Calculated properties

1T-hafnium diselenide, sheared by +1.5% between the [11-20] and [0001] axes; optB88-vdW; lowest Γ-point phonon frequency excluding acoustic modes (imaginary reported as negative) 95.76 cm-1
NbTaN2 [P-6m2]; PBE; lowest Γ-point phonon frequency excluding acoustic modes (imaginary reported as negative) 178.0 cm-1
Cu2Na [Fd-3m]; PBEsol; lowest Γ-point phonon frequency excluding acoustic modes (imaginary reported as negative) 128.0 cm-1
wurtzite silicon carbide, (10-10) biaxial strain, ε = +1.2%; AM05; lowest Γ-point phonon frequency excluding acoustic modes (imaginary reported as negative) 252.9 cm-1
Ge2SeTe [P4/mmm], at 0.5 gigapascals; PBEsol; lowest Γ-point phonon frequency excluding acoustic modes (imaginary reported as negative) -97.20 cm-1
Si9Ge3N16 [P1], (100) biaxial strain, ε = -1.5%; r²SCAN; lowest Γ-point phonon frequency excluding acoustic modes (imaginary reported as negative) 157.2 cm-1; mean electronic dielectric constant ε_∞ 4.171; long-wavelength index of refraction (isotropic average) 2.042
Al4N2AsSb [P-42m]; PET-OMAD-S (machine-learned potential); lowest Γ-point phonon frequency excluding acoustic modes (imaginary reported as negative) 108.4 cm-1
MoSi2-type CuHf2; SevenNet-l3i5 (machine-learned potential); lowest Γ-point phonon frequency excluding acoustic modes (imaginary reported as negative) 96.49 cm-1
iron palladium [P6_3/mmc]; PBE; lowest Γ-point phonon frequency excluding acoustic modes (imaginary reported as negative) 60.72 cm-1
ZrSSe [P-3m1]; optB88-vdW; lowest Γ-point phonon frequency excluding acoustic modes (imaginary reported as negative) 25.30 cm-1
In8N7P [Cm]; SevenNet-l3i5 (machine-learned potential); lowest Γ-point phonon frequency excluding acoustic modes (imaginary reported as negative) 50.46 cm-1
rutile titania [P4_2/mnm], (100) biaxial strain, ε = -3%; r²SCAN; lowest Γ-point phonon frequency excluding acoustic modes (imaginary reported as negative) 115.9 cm-1
Al3InN4 [P-43m], at 1.5 GPa; PBE; lowest Γ-point phonon frequency excluding acoustic modes (imaginary reported as negative) 192.6 cm-1
titanium ditelluride, free-standing 2D crystal; RPBE; lowest Γ-point phonon frequency excluding acoustic modes (imaginary reported as negative) 90.38 cm-1
ScCrH2 [Pmmm], +2% uniaxial strain along [001], other dimensions held; PBEsol; lowest Γ-point phonon frequency excluding acoustic modes (imaginary reported as negative) 165.1 cm-1
Al2In3P4Sb [Cm]; PET-OMAD-S (machine-learned potential); lowest Γ-point phonon frequency excluding acoustic modes (imaginary reported as negative) 54.71 cm-1
SnSiGe2 [P-4m2], +3.6% strain applied along the [001] axis; PBEsol; lowest Γ-point phonon frequency excluding acoustic modes (imaginary reported as negative) 44.39 cm-1
Ga2SeS [P-6m2]; PBE+D3(BJ); lowest Γ-point phonon frequency excluding acoustic modes (imaginary reported as negative) 20.44 cm-1
Ag5AsS4 [Cmc21]; MACE-MPA-0 (machine-learned potential); lowest Γ-point phonon frequency excluding acoustic modes (imaginary reported as negative) 14.49 cm-1
HZO [P-4m2], (001) biaxial strain, ε = -0.5%; PBE; lowest Γ-point phonon frequency excluding acoustic modes (imaginary reported as negative) 68.61 cm-1
platinum(IV) sulfide, free-standing 2D crystal, under an in-plane biaxial strain of +2.4%; GFN1-xTB (tight binding); lowest Γ-point phonon frequency excluding acoustic modes (imaginary reported as negative) 252.4 cm-1
InB3O6 [C2], on the lattice of BiB3O6; PBE; lowest Γ-point phonon frequency excluding acoustic modes (imaginary reported as negative) 136.2 cm-1
Mo2S2SeTe [P3m1]; PBE+D3(BJ); lowest Γ-point phonon frequency excluding acoustic modes (imaginary reported as negative) 32.80 cm-1
ThGeTe [I4/mmm]; PBEsol; lowest Γ-point phonon frequency excluding acoustic modes (imaginary reported as negative) -79.59 cm-1
SnGeS2 [Pmn2_1]; rVV10; lowest Γ-point phonon frequency excluding acoustic modes (imaginary reported as negative) 40.09 cm-1
alpha-diplatinum silicide, [100] axis strained by +3.6%, remaining dimensions unchanged; CHGNet 0.3.0 (machine-learned potential); lowest Γ-point phonon frequency excluding acoustic modes (imaginary reported as negative) 61.64 cm-1
MgSiO3 [C2/m], +2.25% uniaxial strain along [010], other dimensions held; rigid-ion Morse (force field); lowest Γ-point phonon frequency excluding acoustic modes (imaginary reported as negative) 152.3 cm-1
wurtzite GaP [P63mc], -0.75% biaxial strain in the (0001) plane; PBE; lowest Γ-point phonon frequency excluding acoustic modes (imaginary reported as negative) 76.67 cm-1; mean electronic dielectric constant ε_∞ 10.27 [experiment: unstrained GaP (F-43m): electronic permittivity = 9.2 (single crystal)]
c-hafnia; PBE; lowest Γ-point phonon frequency excluding acoustic modes (imaginary reported as negative) 224.9 cm-1; mean electronic dielectric constant ε_∞ 5.249; long-wavelength index of refraction (isotropic average) 2.291; optical birefringence (extraordinary minus ordinary) 0.000 [experiment: HfO2 (phase not stated): electronic permittivity = 4 (from refractive index squared), refractive index = 1.95 (infrared)]
cubic tungsten(VI) oxide; PET-MAD-S 1.6 (machine-learned potential); lowest Γ-point phonon frequency excluding acoustic modes (imaginary reported as negative) -251.2 cm-1
TaNbP2 [P-6m2], at 16 GPa; PBE; lowest Γ-point phonon frequency excluding acoustic modes (imaginary reported as negative) 199.6 cm-1
WS2, sheet, +0.5% uniaxial strain in its plane, at right angles to a shortest lattice vector; PBEsol; lowest Γ-point phonon frequency excluding acoustic modes (imaginary reported as negative) 294.4 cm-1